Computed values

hexagonal BeO(112̄0) on top of rhombohedral RbHoSe₂(101̄4) / r²SCAN+rVV10 / work of separation 0.376 J/m² / shortest distance across 2.55 Å / interface dipole 0.376 eV
Al₂ZnHg₂Ni₄ (I4/mmm, #139) / r2SCAN / density 10.20 g/cm³ / energy above competing phases 97 meV/atom / cohesive energy 3.42 eV/atom / states at Fermi level 0.40 per eV per atom
TiCuTlTe₃ (100) surface (P2₁/m, #11) / r2SCAN / surface energy 0.17 J/m²
Fm-3m KCl(100) on I4/mcm SrS2(001) / r²SCAN+rVV10 / work of separation 0.230 J/m² / shortest distance across 3.25 Å / interface dipole -0.301 eV